DFT results

- LaRe2B2 in I4/mmm: r2SCAN density of states within about 0.2 eV of the Fermi energy 0.435 states/eV per atom
- MoCr2C in Cmcm: r2SCAN density of states within about 0.2 eV of the Fermi energy 0.701 states/eV per atom
- SnSi8C in No. 160, pressure: 9 GPa: PBEsol density of states within about 0.2 eV of the Fermi energy 0.187 states/eV per atom
- Y2Pd2In in No. 127, lattice parameters set to Np2Pd2In values: r2SCAN+SOC density of states within about 0.2 eV of the Fermi energy 0.584 states/eV per atom